According to r²SCAN+U, Sr2NiNbO6 [C2/m, #12] has a DOS at the Fermi level of 0.14 per eV per atom.
At the HSE06 level, NaGa(CO3)2 [R-3] shows a theoretical minimum vertical gap between the valence and conduction bands of 6.77 eV and a theoretical E_gap with SO coupling of 5.93 eV.
At the r2SCAN level, RbClF4 [I4/mcm, #140] shows an electron eff. mass (ab plane) of 2.1 m0 and an electron mass parallel to the c-axis of 1.9 m0.
At the r²SCAN shifted to the HSE06 gap level, Ba2PaO3N [Immm, #71] shows a direct optical absorption onset E_onset at 1 μm⁻¹ of 3.79 eV, a theoretical energy difference ΔE (absorption onset minus band gap) of 0.85 eV, a direct optical absorption onset E_onset at 10 μm⁻¹ of 4.77 eV, a 589 nm absorption coefficient due to k-conserving transitions of 0.00 per μm and a theoretical maximum power conversion efficiency of a 0.5 μm thick solar cell from direct absorption of 0.3 %.
At the r2SCAN level, Cr2Ni9Rh [P4/mmm, #123] shows a CIELAB lightness L* of 83, a colour parameter a* of 1, a b* coordinate in CIELAB colour space of -1 and a CIELAB chroma C* of 2.
According to r2SCAN, Ni4Cu5 [I4/mmm, #139] has a Ni-site Vzz of 1.58 ×10²¹ V/m², an asymmetry parameter of the electric field gradient at Ni of 0.06, a Ni quadrupolar coupling constant CQ (absolute value) of 6.21 MHz and a frequency of the uppermost Ni NQR line of 3.11 MHz.
According to r2SCAN, Ba2PtZn3Sn4 [P-4m2, #115] has a ΔHf of -0.53 eV per atom.
At the r2SCAN level, Cu2Ga3Al [P-4m2, #115] shows an atomic volume of 15.7 Å^3/atom.
At the r²SCAN+rVV10 level, Rb2CaSnBr6 [P21/c] shows a ΔHf of -1.75 eV per atom.
According to r2SCAN, NaBeZnAs2 [C2/m, #12] has a ΔHf of -0.37 eV per atom.
At the r2SCAN level, PbLuF5 [C2/c, #15] shows a me* of 0.78 m0.
According to r²SCAN+U+rVV10, CuNi5Br12 [C2/m, #12] has an atomic volume of 23.7 Å^3/atom.